Calculated properties

TS for inward diffusion of O at Al-terminated NiAl(100), O coverage 1.5 atoms/nm², between the most stable subsurface sites at depths of up to 2.15 Å and 2.15–4.3 Å; rev-vdW-DF2; largest host-lattice atomic displacement u<sub>max</sub>: 0.54 Å; energy cost of distorting the host lattice: 1.35 eV
first transition state in the aqueous cleavage of the Ge-Ge bond of Ge(OH)3-GeH3 (a cluster model of germanium) by HF with H3O⁺, 3 further explicit waters, etchant at 1 mol/L, its parts already together, associative path; at this point: Ge-F forms and 2 H transfers; ωB97M-V/SMD//B3LYP-D4; Wiberg bond index of the Ge–Ge bond to the leaving group: 0.91; net atomic charge of the germanium centre from intrinsic atomic orbitals: 1.33 e; net atomic charge of the leaving Ge from IAO population analysis: 0.32 e; Ge-F Wiberg bond order (forming bond): 0.19
pre-reaction complex of the gas-phase protolysis ScBr<sub>3</sub> + CH<sub>3</sub>CH(CH<sub>3</sub>)OH → Sc(CH<sub>3</sub>CH(CH<sub>3</sub>)O)Br<sub>2</sub> + HBr, spin singlet; ωB97X-D3(BJ); distance between the H and Br atoms that become bonded in the reaction: 3.03 Å; hydrogen-bromine bond order from Mayer analysis for the bond that the reaction forms: 0.00
the aqueous cleavage of the Zn-S bond of Zn(OH)(H2O)2-SH (a cluster model of ZnS) by OH⁻, 3 further explicit waters, etchant at 1 mol/L, hydrolysis; ωB97M-V/SMD//B3LYP-D4 (remark: this method missed its lab check; includes the metal's uptake of water; the metal may hold too few waters); electronic energy of the reactant complex relative to the isolated reactants: -116.1 kJ mol⁻¹; electronic energy of the transition state relative to the separated reactants (Zn-O forms and Zn-S breaks): -55.6 kJ/mol; electronic energy of the post-reactive complex measured from the reactants at infinite separation: -62.4 kJ mol⁻¹